Simulation summary

4H-SiC, vacant silicon site neighboring phosphorus on the silicon site, 4H host, defect with charge -1 and Cs point-group symmetry
functional: RPBE at r²SCAN's lattice
length of the shortest P–C bond at the defect center: 1.706 Å